DFT results

PtCoOSe in R3m, No. 160, (11-20)-oriented surface, 6.3 Å film / SevenNet-l3i5 (machine-learned potential) / surface energy 0.3 J/m²
Pt4SSe7 in Pm, No. 6, nanosheet, 1 layer / PBE+D3(BJ) (remark: doubtful) / electron affinity 4.2 eV
GaAl2As3 in Imm2, No. 44, (1 0 0)-oriented surface, 12.1 Å film / PBEsol / ionization potential 5.2 eV
Co3Pd2 in I4/mmm, No. 139, (1 1 0)-oriented surface, 7.4 Å film / MACE-MPA-0 (machine-learned potential) / surface energy 1.8 J/m²
SnSi3 in R3m, No. 160, Ga dopant on a Si site (next to 3 Si and 1 Sn), under +3% of biaxial strain in the (0001) plane ({111} on the underlying cubic axes), 1 in 21 / PBEsol / lattice constant a 4.156 Å / lattice constant c 19.70 Å / mean distance from the doped site to its 4 nearest neighbours 2.547 Å / change in volume per atom 0.536 %
beta-cobalt metal, (1 1 0)-oriented surface, 7.3 Å film / PBEsol / computed band gap 0.0 eV [experimental value: bulk Co (A1, Fm-3m): band gap = 0 eV (metallic, no gap)]
W3GeSi5 in Fmm2, No. 42, (1 0 0)-oriented surface, 9.1 Å film / PBE / density of states within about 0.2 eV of the Fermi level 0.543 states/eV per atom
MoS2, Ta substituting for Mo in a sheet, 1 in 12 / HSE06 / electron affinity 5.9 eV
hexagonal Na3P in P63/mmc, (0001) surface, 4.4 Å film / PBEsol / surface energy 0.4 J/m²
MoW2S3Te3, nanosheet / HSE06@PBE / computed band gap 1.7 eV
AlScGaN3 in I4mm, (110) surface, 6.5 Å film / PET-MAD-S 1.6 (machine-learned potential) / surface energy 1.2 J/m²
MgCdS2 in P3m1, No. 156, (11-20)-oriented surface, 6.2 Å film / PBE / surface energy 0.4 J/m²
Mg2Cd4Zn4TeS9 in R3m, No. 160, far pair / r2SCAN (remark: doubtful: the cells may differ in a second way, such as a distortion that only some of them made, so their differences needn't come from the stated change) / interaction energy of the pair (negative for attraction) -0.481 eV
TaMoN2 in P-3m1, No. 164, (10-10)-oriented surface, 7.5 Å film / rev-vdW-DF2 / work function 4.7 eV
AuCuSnBi in P3m1, No. 156, neutral Au vacancy, 36-atom cell, from the pure elements / PBE / defect formation energy 0.7 eV
Y2BiO2 in I4/mmm, No. 139, S dopant on an O site, 10% S / PBE / lattice constant a 3.953 Å / lattice constant c 13.68 Å / mean distance from the doped site to its 4 nearest neighbours 2.514 Å / change in volume per atom 4.144 %
NiSb2 in Pnnm, (010) surface, 6.4 Å film / r2SCAN / computed band gap 0.0 eV
MgZnO2 in R-3m, (11-20) surface, 9.0 Å film / PW91 / surface energy 2.0 J/m²
Ag4GeCS6 in Cm, No. 8 / SevenNet-0 (machine-learned potential) / shear modulus (Hill average) 3.64 GPa / Young's modulus (Hill average) 9.84 GPa / highest zone-centre vibration of the computed cell 826.3 cm⁻¹ / Poisson's ratio (Hill average) 0.351 / longitudinal speed of sound in a polycrystal 1.976 km/s / transverse speed of sound in a polycrystal 0.947 km/s
marcasite iron ditelluride in Pnnm, No. 58, (0 0 1)-oriented surface, 9.6 Å film / r2SCAN (remark: doubtful) / density of states within about 0.2 eV of the Fermi level 0.343 states/eV per atom
MgSc2Ga2 in P4/mbm, No. 127, (1 0 0)-oriented surface, 10.9 Å film / PBEsol / work function 3.6 eV
ZrO2 in Pnma, (001) surface, 9.7 Å film / r2SCAN / surface energy 0.9 J/m² [experimental value: ZrO2 (monoclinic, P21/c): mean surface energy = 1.9 J/m² (surface enthalpy, derived from calorimetric data)]
HfVZn6 in P4/mmm / PBE / density of states within about 0.4 eV of the Fermi level 0.556 states/eV per atom
cubic Laves phase ZrNi2 / r2SCAN / density of states within about 0.4 eV of the Fermi level 0.958 states/eV per atom
YScAlN3 in C2/m, No. 12 / PET-OMat-S (machine-learned potential) / lowest optical phonon at the zone centre (negative if imaginary) 131.7 cm⁻¹
Ge5Si in P-3m1, No. 164, In dopant on a Ge site (site 3 of 5), 10% In / HSE06 / computed gap between filled and empty levels 0.000 eV
Si4GeC3 in P-43m, No. 215 / SCAN (remark: doubtful) / density of states within about 0.4 eV of the Fermi level 0.081 states/eV per atom
InSn in Pm-3m / PET-MAD-S 1.6 (machine-learned potential) / volume 26 Å³ per atom
GaAl2As2P in P3m1, No. 156, neutral As on the Al site (next to 3 As and 1 P), 24-atom cell, from the pure elements / MACE-MPA-0 (machine-learned potential) / defect formation energy 2.0 eV
indium monophosphide (InP) / HSE03 / computed band gap 1.0 eV [experimental value: band gap = 1.34 eV (zincblende, 300 K)]
nickel monogermanide (NiGe), (001) slab, about 12 Å thick / PBEsol / work function 4.5 eV
chalcopyrite silver gallium ditelluride / PBEsol / density 6.023 g/cm³ / mean distance to the nearest neighbour 2.663 Å / lattice constant a 6.271 Å / lattice constant c 12.14 Å / mean distance from Ga to its 4 nearest neighbours 2.638 Å [experimental value: density = 6.05 g/cm³ (chalcopyrite, X-ray), a = 6.301, c = 11.96 Å (chalcopyrite, 298 K)]